According to r2SCAN+rVV10, BiZn2O3(OH)3 in P2_1/m has a magnetization M of 0.00 μB per atom.
At the DFT-r2SCAN level, ZrAuIn in F-43m shows a magnetization M of 0.00 μB per atom.
According to DFT-PBEsol, Ti7In2B12 in P-6m2 has a magnetization M of 0.00 μB per atom.
At the DFT-r2SCAN level, Sr3Sc2N4 in C2/c shows a magnetization M of 0.00 μB per atom.